{"compound": "hafnia", "space_group": "Pca21", "system": "lanthanum–lanthanum defect pair (La_Hf–La_Hf), charge -1, spin 1/2, about C1 symmetry, nucleus: O with 3 Hf at 2.13 to 2.23 Å and 1 O at 2.25 Å, with the most spin", "method": "PBEsol on HSE06 geometries", "remark": "this charge is never the stable one; the defect's images may have set the spin's place; the electron may be partly the host's own", "¹⁷O Fermi contact term [MHz]": -35.3, "electron–nuclear dipolar coupling constant T for ¹⁷O (A∥ = A_iso + 2T) [MHz]": -69.1, "e²qQ/h for ¹⁷O [MHz]": -5.94, "Voronoi spin population of the atom [electrons]": 0.443}